Simulation summary

Crystal  Space group  System  Functional  Remark  Result  expt.
TaW3Se4Te4  P3m1  -  r2SCAN  -  electronic DOS in a window of about ±0.4 eV centered on the Fermi energy 0.207 states/eV per atom  -
trigonal Pt-Ni-Cu-Al compound PtNi2CuAl6  No. 156  -  PBEsol  -  lowest q = 0 optical phonon frequency ν_opt (minus sign if imaginary) 87.30 cm⁻¹  -
monoclinic ScVAs2Br2  No. 6  2D sheet, 1 layer  r2SCAN  doubtful  electron affinity χ 4.5 eV  -
hcp Sr  P63/mmc  (10-10) surface, 14.5 Å film  PBE  -  electronic DOS in a window of about ±0.2 eV centered on the Fermi energy 1.432 states/eV per atom  -
trigonal W4S5Se3  No. 156  chlorine at the sulfur position (site 4 of 5), 1 in 15  LDA  doubtful  net spin magnetic moment per cell 0.001 Bohr magnetons; maximum site-projected spin moment 0.000 Bohr magnetons  -
CaHgF4  Cmmm  -  PET-MAD-S 1.6 (machine-learned potential)  -  average volume per atom 16 Å3/atom  -
cubic PtSnS (platinum tin sulfide)  No. 198  (001) face, 6.1 Å film  MACE-MPA-0+D3(BJ) (machine-learned potential)  -  γ_surf 0.8 J m-2  -
RuCoAl2  P4/mmm  (110) surface, 4.1 Å film  PBEsol  -  electronic DOS in a window of about ±0.2 eV centered on the Fermi energy 1.460 states/eV per atom  -
tetragonal Sn2SeS  No. 123  -  r2SCAN  -  average volume per atom 26 Å3/atom  -
tetragonal Gd2Bi4O8ICl  No. 139  -  MACE-MPA-0 (machine-learned potential)  -  average volume per atom 18 Å3/atom  -
H-LaBO3  P21/m  (010) surface, 5.1 Å film  HSE06+D3(BJ)  -  calculated E_gap 5.3 eV  -
Mg4ZnS5  C2/m  neutral S vacancy (next to 6 Mg), 30-atom cell  HSE06@PBE  -  calculated largest energy gap near the Fermi level 1.494 eV; calculated energy gap between occupied and unoccupied states 1.125 eV  -
rhombohedral Zn2HfGeO6  No. 146  -  PBE  -  electron effective mass 0.30 m₀  -
tetragonal Zn2SSe  No. 115  neutral sulfur vacancy, under -1% of biaxial strain in the (001) plane, 32-atom cell, from the pure elements  MACE-MPA-0 (machine-learned potential)  -  E_f 3.6 eV  -
rhombohedral In3GaSe2S2  No. 160  neutral gallium vacancy, under +2.4% of biaxial strain in the (0001) plane (on the ordered crystal's own axes), 32-atom cell, from the pure elements  PET-OMat-S+D3(BJ) (machine-learned potential)  -  E_f 2.0 eV  -
triclinic MoWV2O8 (molybdenum tungsten vanadium oxide)  No. 1  -  PET-OMat-S (machine-learned potential)  doubtful  θ_D from elastic constants 553.5 K  -
cubic KF (potassium fluoride)  No. 225  (001) face, 13.5 Å film  PBE0@PBE  -  E_vac − E_VBM 8.2 eV  KF (Fm-3m): ionisation energy 10.44 eV (photoelectric threshold)
Ga3AsSb2  P3m1  Se substituting for Sb (site 2 of 2), 1 in 8  PBEsol  -  unit-cell parameter a 4.216 Å; c 10.32 Å; mean dopant-site bond length (CN = 4) 2.590 Å; relative change in volume per atom -0.436 %  -
rhombohedral Ti8C5 (titanium carbide)  No. 166  oxygen at the carbon position (site 3 of 3), 1 in 10  SevenNet-l3i5 (machine-learned potential)  -  substitution energy -2.7 eV  -
monoclinic Rh-Cu-Ag compound RhCu2Ag  No. 10  -  LDA  -  electronic DOS in a window of about ±0.4 eV centered on the Fermi energy 0.677 states/eV per atom  -
monoclinic SnGe3O8  No. 3  -  GW (G0W0@PBE)  -  calculated E_gap 3.4 eV  -
tetragonal K2La2ZrSn3O12  No. 107  -  PBE  doubtful: the cell and its end members may not have kept one structure  energy of mixing ΔE_mix (reference states: KLaSn2O6 and KLaZr2O6, both in space group P4/mmm) -11.33 meV per atom  -
monoclinic Ga3Al3N5As  No. 8  -  PBEsol  -  electronic DOS in a window of about ±0.4 eV centered on the Fermi energy 0.049 states/eV per atom  -
orthorhombic K5Cl3Br2(100) surface  No. 71  4.5 Å film  PBEsol  -  electron affinity χ 1.5 eV  -